Calculated properties

At the r2SCAN+rVV10 level, CsSrYCl6 (space group P312) shows a magnitude of e²qQ/h at the Sr site of 13.7 MHz, a highest nuclear quadrupole resonance frequency of strontium of 2.28 MHz, an electric field gradient Vzz at Y of -0.57 ×10²¹ V/m², an EFG asymmetry (Y) of 0.00, an electric field gradient Vzz at Cl of 3.13 ×10²¹ V/m² and an EFG asymmetry (Cl) of 0.59.

According to r²SCAN, ordered BaIn0.5Ga1.5Sn2 (space group P-4m2, tetragonal) has a magnitude of e²qQ/h at the In site of 106 MHz and a highest nuclear quadrupole resonance frequency of indium of 17.6 MHz.

According to r²SCAN, Li2BaV2O7 (space group R32, rhombohedral) has a magnitude of e²qQ/h at the Ba site of 28.6 MHz, a highest nuclear quadrupole resonance frequency of barium of 14.3 MHz, an electric field gradient Vzz at V of 1.48 ×10²¹ V/m², an EFG asymmetry (V) of 0.00, a magnitude of e²qQ/h at the V site of 1.86 MHz and a highest nuclear quadrupole resonance frequency of vanadium of 0.399 MHz.

At the r²SCAN level, ScMnCoGe2 (space group I-4m2, tetragonal) shows a magnitude of e²qQ/h at the Mn site of 12.2 MHz, a highest nuclear quadrupole resonance frequency of manganese of 3.67 MHz, an electric field gradient Vzz at Co of 4.39 ×10²¹ V/m², an EFG asymmetry (Co) of 0.00, a magnitude of e²qQ/h at the Co site of 44.6 MHz and a highest nuclear quadrupole resonance frequency of cobalt of 9.56 MHz.

According to r²SCAN, Hf2Zr2Co2In5 (space group P2/m, monoclinic) has a magnitude of e²qQ/h at the Zr site of 25.6 MHz, a highest nuclear quadrupole resonance frequency of zirconium of 6.78 MHz, an electric field gradient Vzz at Co of 7.59 ×10²¹ V/m², an EFG asymmetry (Co) of 0.52, a magnitude of e²qQ/h at the Co site of 77.1 MHz and a highest nuclear quadrupole resonance frequency of cobalt of 16.1 MHz.

At the r2SCAN+rVV10 level, C8H4N2O2 (space group P21/c) shows a magnitude of e²qQ/h at the N site of 3.83 MHz and a highest nuclear quadrupole resonance frequency of nitrogen of 2.92 MHz.

According to r²SCAN, NaBa4Al2B8O18Br3 (space group P42nm) has a magnitude of e²qQ/h at the Ba site of 49.7 MHz, a highest nuclear quadrupole resonance frequency of barium of 28.5 MHz, an electric field gradient Vzz at Al of -0.50 ×10²¹ V/m², an EFG asymmetry (Al) of 0.02, a magnitude of e²qQ/h at the Al site of 1.79 MHz and a highest nuclear quadrupole resonance frequency of aluminum of 0.537 MHz.

According to r2SCAN+rVV10, KAs4O6I (space group P6/mmm, hexagonal) has a magnitude of e²qQ/h at the As site of 183 MHz, a highest nuclear quadrupole resonance frequency of arsenic of 91.6 MHz, an electric field gradient Vzz at O of 10.1 ×10²¹ V/m², an EFG asymmetry (O) of 0.84, a magnitude of e²qQ/h at the O site of 6.28 MHz and a highest nuclear quadrupole resonance frequency of oxygen of 1.70 MHz.